DFT results

diamond (Fd-3m) with 0.781% of the C atoms replaced by Bi (1.4×10²¹ cm⁻³), periodic array of neutral dopants, at the undoped r2SCAN lattice, no spin-orbit coupling / r2SCAN (remark: not checked against measurements; its carriers are neither clearly free nor bound) / rms electron–impurity matrix element times supercell volume at momentum transfer 0.88 Å⁻¹, 0.00 eV from the band edge 18 eV Å³
cubic SrTiO3 (Pm-3m) containing 2.1×10²¹ cm⁻³ substitutional F on O sites (4.17% site fraction), periodic array of neutral dopants, at the undoped r2SCAN lattice, no spin-orbit coupling / r2SCAN (remark: not checked against measurements; forms that distort the whole host were lower) / rms electron–impurity matrix element times supercell volume at momentum transfer 0.80 Å⁻¹, 0.09 eV from the band edge 11 eV Å³
BP (F-43m) with C on 3.12% of the B sites (1.3×10²¹ cm⁻³), periodic array of neutral dopants, at the undoped r2SCAN lattice, no spin-orbit coupling / HSE06 on r²SCAN geometries (remark: not checked against measurements) / rms electron–impurity matrix element times supercell volume at momentum transfer 0.69 Å⁻¹, 0.04 eV from the band edge 54 eV Å³
Hf-substituted cubic SrTiO3 (Pm-3m) ([Hf] = 6.2×10²⁰ cm⁻³, 3.7% of Ti sites), periodic array of neutral dopants, at the undoped r2SCAN lattice, no spin-orbit coupling / r2SCAN (remark: not checked against measurements; forms that distort the whole host were lower) / rms electron–impurity matrix element times supercell volume at momentum transfer 0.54 Å⁻¹, 0.04 eV from the band edge 44 eV Å³
GaN (space group P63mc) doped with 1.2×10²¹ cm⁻³ Bi (2.78% of the N sublattice), periodic array of neutral dopants, at the undoped r2SCAN lattice, no spin-orbit coupling / LAK on r²SCAN geometries (remark: not checked against measurements) / rms electron–impurity matrix element times supercell volume at momentum transfer 0.61 Å⁻¹, 1.21 eV from the band edge 74 eV Å³
InGaZnO4:B (R3m) at a doping concentration of 7.7×10²⁰ cm⁻³ (6.25% of Zn replaced), crystal with Ga and Zn in separate layers, periodic array of neutral dopants, at the undoped r2SCAN lattice, site symmetry m, no spin-orbit coupling / LAK on r²SCAN geometries (remark: not checked against measurements; another form is close in energy, and other methods may prefer it) / rms electron–impurity matrix element times supercell volume at momentum transfer 0.60 Å⁻¹, 1.09 eV from the band edge 13 eV Å³
cubic SrTiO3 (Pm-3m) containing 2.1×10²¹ cm⁻³ substitutional Y on Sr sites (12.5% site fraction), periodic array of neutral dopants, at the undoped r2SCAN lattice, no spin-orbit coupling / LAK on r²SCAN geometries (remark: not checked against measurements; forms that distort the whole host were lower) / rms electron–impurity matrix element times supercell volume at momentum transfer 0.80 Å⁻¹, 0.09 eV from the band edge 6 eV Å³
2H polytype of MoSe2 (P63/mmc) with tellurium replacing 6.25% of the selenium (2.0×10²¹ dopant atoms per cm³), bulk layered crystal, periodic array of neutral dopants, at the undoped r2SCAN+rVV10 lattice, no spin-orbit coupling / TASK on r²SCAN+rVV10 geometries (remark: not checked against measurements) / rms electron–impurity matrix element times supercell volume at momentum transfer 1.10 Å⁻¹, 0.03 eV from the band edge 9 eV Å³